First-principles data

crystal & functional & remark & reaction energy with each species adsorbed separately [eV] \\
\hline
the reaction cyclo[CH2CH2CH2CH2CH2CH]* → cyclo[CH2CH2CH2CH2CHCH]* + H* on Ru(0001) & optB88-vdW//rev-vdW-DF2 & not checked against measurements & -0.35 \\
CH3N* dissociation to CH2N* + H* at the (111) surface of molybdenum & r2SCAN+rVV10//rev-vdW-DF2 & not checked against measurements & -0.29 \\